DFT results

Task: estimate the HSE06+SOC result for holes in Bi(HSeO3)(SeO3) (Cc).
Answer: thermopower S with 1e+18 carriers/cm³ at 600 K 776 uV/K, thermopower S with 1e+19 carriers/cm³ at 600 K 578 uV/K, thermopower S with 1e+20 carriers/cm³ at 600 K 380 uV/K and thermopower S with 1e+21 carriers/cm³ at 600 K 183 uV/K

Q: What does r²SCAN+U give for monoclinic Sr2MnHfO6 (#12) (at T = 600 K)?
A: The median heat-carrier MFP is 1.3 nm, the median heat-carrier speed is 2.6 km s⁻¹ and the median relaxation time of heat-carrying phonons is 0.60 ps.

Q: What does r²SCAN+rVV10 give for tetragonal BaAl2S4 (#125) (remark: without LO-TO splitting)?
A: The top zone-centre optical mode is 523 cm^-1.

Task: estimate the DFT (r2SCAN) result for LaNiSb2 (P4/nmm) (remark: has imaginary modes).
Answer: largest imaginary phonon frequency -49 cm^-1 and high-frequency edge of the phonon DOS 203 cm^-1

Task: estimate the HSE06+SOC result for holes in monoclinic Ba3SrN2F2 (#8) (remark: The holes are so heavy that they may hop rather than move in bands, which the calculation assumes).
Answer: thermopower S with 1e+18 carriers/cm³ at 600 K 861 uV/K, thermopower S with 1e+19 carriers/cm³ at 600 K 662 uV/K, thermopower S with 1e+20 carriers/cm³ at 600 K 464 uV/K and thermopower S with 1e+21 carriers/cm³ at 600 K 266 uV/K

Task: estimate the r²SCAN+SOC result for holes in orthorhombic Zn2InTaN4 (#31).
Answer: thermopower S with 1e+18 carriers/cm³ at 300 K 540 uV/K, thermopower S with 1e+19 carriers/cm³ at 300 K 344 uV/K, thermopower S with 1e+20 carriers/cm³ at 300 K 167 uV/K and thermopower S with 1e+21 carriers/cm³ at 300 K 84 uV/K

Task: estimate the HSE06+SOC result for holes in β-NaFeO2-type MgSiN2.
Answer: thermopower S with 1e+18 carriers/cm³ at 300 K 636 uV/K, thermopower S with 1e+19 carriers/cm³ at 300 K 439 uV/K, thermopower S with 1e+20 carriers/cm³ at 300 K 247 uV/K and thermopower S with 1e+21 carriers/cm³ at 300 K 95 uV/K

Task: estimate the HSE06+SOC result for n-type carriers in tetragonal LiSiBO4 (#82).
Answer: thermopower S with 1e+18 carriers/cm³ at 300 K -421 uV/K, thermopower S with 1e+19 carriers/cm³ at 300 K -228 uV/K and thermopower S with 1e+20 carriers/cm³ at 300 K -77 uV/K

Task: estimate the DFT (r2SCAN) result for monoclinic Ca2(BO3)Cl (#14).
Answer: ion-clamped dielectric constant 2.90, ionic contribution to the dielectric constant 4.47, optical index n 1.70, optical birefringence 0.055, normal-incidence reflectance below the band gap 0.068 and electronic polarizability volume 9.65 Å³ per formula unit

Task: estimate the r²SCAN+SOC result for n-type carriers in rhombohedral RhNb3(PO4)6 (#146) (remark: The electrons are so heavy that they may hop rather than move in bands, which the calculation assumes).
Answer: thermopower S with 1e+18 carriers/cm³ at 600 K -769 uV/K, thermopower S with 1e+19 carriers/cm³ at 600 K -570 uV/K, thermopower S with 1e+20 carriers/cm³ at 600 K -372 uV/K and thermopower S with 1e+21 carriers/cm³ at 600 K -171 uV/K

Q: What does r²SCAN+SOC give for holes in hexagonal Mg3BN3 (#194)?
A: The thermopower S with 1e+18 carriers/cm³ at 600 K is 786 uV/K, the thermopower S with 1e+19 carriers/cm³ at 600 K is 588 uV/K, the thermopower S with 1e+20 carriers/cm³ at 600 K is 389 uV/K and the thermopower S with 1e+21 carriers/cm³ at 600 K is 193 uV/K.

Task: estimate the HSE06+SOC result for holes in Bi2Hg3S2Cl8 (C2/m).
Answer: thermopower S with 1e+18 carriers/cm³ at 900 K 751 uV/K, thermopower S with 1e+19 carriers/cm³ at 900 K 553 uV/K, thermopower S with 1e+20 carriers/cm³ at 900 K 354 uV/K and thermopower S with 1e+21 carriers/cm³ at 900 K 156 uV/K

Q: What does DFT (r2SCAN) give for tetragonal Ca3Ta2O8 (#88)?
A: The atomic volume is 13.1 Å^3/atom.

Task: estimate the r²SCAN+rVV10 and HSE06 result for Mg4MnSe5 (Cm).
Answer: second-order elastic constant C44 21.6 GPa, second-order elastic constant C55 17.6 GPa, second-order elastic constant C66 12.0 GPa, second-order elastic constant C15 2.6 GPa, second-order elastic constant C25 5.8 GPa and second-order elastic constant C35 -8.5 GPa

Task: estimate the DFT (r2SCAN) result for half-Heusler MgNiSb.
Answer: maximum phonon energy 33 meV

Task: estimate the DFT (r2SCAN) result for hexagonal Sc8Te (#189).
Answer: temperature coefficient of resistivity at 300 K 0.36 % per K, electrical resistivity at 77 K 17 μΩ-cm, lowest 8 nm nanowire resistivity among the three axes at 300 K 50 μΩ-cm, current-weighted electron mean free path at 300 K 2.2 nm, transport relaxation time τ_tr (Drude model, 300 K) 8.6 fs and electron thermal conductivity k_e at 300 K (WF law) 7.3 W m⁻¹ K⁻¹